HSE06 on r2SCAN geometries gives an O atom (bonded to 2 In and 2 Zn; 3.75 Å from the defect) at interstitial H (charge -1; as a hydroxyl; nearest metals Ga at 2.3 Å, Zn at 2.4 Å, Zn at 2.7 Å, In at 2.8 Å and Ga at 2.8 Å) in amorphous In-Ga-Zn oxide (In:Ga:Zn = 1:3:2) (remark: such values missed their lab check; a learned potential made the glass; metals trap two of the electrons, and in HSE06 such forms are almost never as stable as charge +1; includes a lasting rearrangement of the glass; the sign means little, as η is near 1) a quadrupole coupling C_Q of ¹⁷O of -1.86 MHz.
LAK on r2SCAN geometries gives an O atom (of a hydroxyl; neighbours Zn at 1.98 Å (which has 4 O), Ga at 2.03 Å (5 O); H at 0.968 Å; 0.97 Å from the defect) at interstitial H (charge +1; as a hydroxyl; nearest metals Zn at 2.3 Å, Ga at 2.4 Å, Zn at 2.8 Å, Ga at 3.0 Å and Ga at 3.1 Å) in amorphous Ga-Zn oxide (Ga:Zn = 2:1) (remark: such values missed their lab check; a learned potential made the glass) a quadrupole coupling C_Q of ¹⁷O of -6.33 MHz and a field-gradient asymmetry η of 0.42.